DFT results

CBrN (space group R3m)
functional: PET-MAD-S 1.6+D3(BJ) (machine-learned potential)
compression modulus: 12 GPa

La4BiAs2Te (space group P-1)
functional: PET-OMat-S (machine-learned potential)
volume: 33 A^3/atom

Hg<sub>3</sub>Zn<sub>3</sub>S<sub>4</sub>Se<sub>2</sub> (space group P3m1), [11-20] axis strained by +1.5%, remaining dimensions unchanged
functional: r2SCAN meta-GGA
strain energy: 1.238 meV/atom
longitudinal stress in uniaxial tension (+) or compression (−): 1.201 GPa

Sc5Co (space group C2/m), -0.5% biaxial strain in the (001) plane
functional: DFT (PBEsol)
volume: 20 A^3/atom

SnGeSe<sub>2</sub> (space group Pmn2<sub>1</sub>), +0.5% strain applied along the [100] axis
functional: r2SCAN meta-GGA
theoretical band-gap energy: 0.8 eV

Ti<sub>2</sub>Cr<sub>3</sub> (space group I4/mmm)
functional: DFT (PBEsol)
formation energy from the elements: 0.0 eV atom⁻¹

Bi<sub>6</sub>S<sub>2</sub>Te<sub>7</sub> (space group C2/m)
functional: rev-vdW-DF2
volume: 33 A^3/atom

Ga<sub>2</sub>AlN<sub>2</sub>P (space group P6<sub>3</sub>mc), -1.5% strain applied along the [1-100] axis
functional: r2SCAN+rVV10
lattice parameter a: 3.349 Å
cell length c: 16.85 Å
calculated density: 4.527 g/cm³
mean nearest-neighbor separation: 1.982 Å
minimum distance from Ga to its nearest neighbors: 1.944 Å
longest Ga bond length in the first coordination shell: 2.038 Å